Task: estimate the LAK on r2SCAN geometries result for an O atom (bonded to 2 In and 1 Ga; 2.91 Å from the defect) at an O vacancy (charge 0; the missing O was bonded to 2 Ga and 1 Zn; nearest metals Ga at 1.4 Å, Ga at 1.6 Å, Zn at 2.2 Å, Ga at 3.3 Å and In at 3.3 Å) in reduced-density amorphous InGaZnO4 (ρ = 5.24 g cm⁻³) (remark: such values missed their lab check; a learned potential made the glass).
Answer: quadrupole coupling C_Q of ¹⁷O 5.47 MHz